DFT results

Within TASK, an O vacancy with added 2 H near the interface of nitrided SiO2 on the polar faces of 4H-SiC (0.9 Å into the amorphous SiO2 from interface 1, the Si face, (0001), of 4H-SiC against nitrided SiO2) (remark: one site in one model; a metastable level in HSE06; the same calculation in HSE06 missed its lab check) is found to have a position of the +2/+1 charge transition level relative to the valence-band maximum of 4H-SiC of 1.23 eV.